First-principles data

[r2SCAN+rVV10] In2O3-SnO2-ZnO glass (molar ratio 38.9:33.3:27.8) (remark: a learned potential made the glass; this method failed its lab check; its conductivities tend to be low): Allen-Feldman thermal conductivity at 600 K = 0.914 W/(m K)
[r2SCAN+rVV10] an amorphous solid of 77.6% SiO2, 22.4% Na2O by moles (remark: a learned potential made the glass; this method failed its lab check; its conductivities tend to be low): Allen-Feldman thermal conductivity at 100 K = 0.438 W/(m K), Allen-Feldman thermal conductivity at 150 K = 0.587 W/(m K), Allen-Feldman thermal conductivity at 200 K = 0.688 W/(m K), Allen-Feldman thermal conductivity at 250 K = 0.759 W/(m K), Allen-Feldman thermal conductivity at 400 K = 0.886 W/(m K), Allen-Feldman thermal conductivity at 500 K = 0.932 W/(m K)
[r2SCAN+rVV10] Ge34As26Te40 glass (at.%) (remark: a learned potential made the glass; this method failed its lab check; its conductivities tend to be low): Allen-Feldman thermal conductivity at 600 K = 0.151 W/(m K)
[r2SCAN+rVV10] amorphous Ge16Sn12Se72 (remark: a learned potential made the glass; this method failed its lab check; its conductivities tend to be low): Allen-Feldman thermal conductivity at 600 K = 0.137 W/(m K)
[r2SCAN+rVV10] amorphous Nb67Ti20Pb13 oxide (remark: a learned potential made the glass; this method failed its lab check; its conductivities tend to be low): Allen-Feldman thermal conductivity at 600 K = 0.852 W/(m K)
[r2SCAN+rVV10] SiO2–La2O3–Al2O3 glass (67.5 mol% SiO2, 23.8 mol% La2O3, 8.6 mol% Al2O3) (remark: a learned potential made the glass; this method failed its lab check; its conductivities tend to be low): Allen-Feldman thermal conductivity at 600 K = 0.775 W/(m K)
[r2SCAN+rVV10] In20Ge10As6Se64 glass (at.%) (remark: a learned potential made the glass; this method failed its lab check; its conductivities tend to be low): Allen-Feldman thermal conductivity at 600 K = 0.175 W/(m K)
[r2SCAN+rVV10] Ge9As19S72 glass (at.%) (remark: a learned potential made the glass; this method failed its lab check; its conductivities tend to be low): Allen-Feldman thermal conductivity at 100 K = 0.145 W/(m K), Allen-Feldman thermal conductivity at 150 K = 0.159 W/(m K), Allen-Feldman thermal conductivity at 200 K = 0.166 W/(m K), Allen-Feldman thermal conductivity at 250 K = 0.169 W/(m K), Allen-Feldman thermal conductivity at 400 K = 0.174 W/(m K), Allen-Feldman thermal conductivity at 500 K = 0.175 W/(m K)